compound  case  functional  remark  shortest interatomic distance from Mo [Å]
molybdenum interstitial in amorphous TiO2  defect charge +4, energetically preferred site of each cell, arithmetic mean over cells  r2SCAN  this method missed its lab check; a learned potential made the glass; charge or spin leaves the guest in some cells  1.90